| Compound | Symmetry | Case | Method | Result |
|---|---|---|---|---|
| alpha-Ga2O3 | R-3c | (0001) surface, 6.7 Å film | LDA | surface energy γ 1.47 J m⁻² |
| In4Ga4SeTe7 | Pm | neutral In on the Ga site (site 2 of 4), 32-site supercell, all Δμ = 0 relative to the elemental phases | r²SCAN+D3(BJ) | formation energy -0.07 eV |
| Ta2Nb7 | C2/m | - | PET-OMAD-S (machine-learned potential) | volume 17.6 Å³ per atom |
| Hf3Ta2Ga3 | P-31m | neutral Ga vacancy defect, 48-site supercell, all Δμ = 0 relative to the elemental phases | r2SCAN | formation energy 3.84 eV |